DFT results

r2SCAN predicts that Cd4S2TeSe (space group I-4m2) (remark: doubtful: the cell and its end members may not have kept one structure) has an alloy formation enthalpy from the I41/amd parent compounds Cd₂SSe and Cd₂STe of 14.93 meV/atom.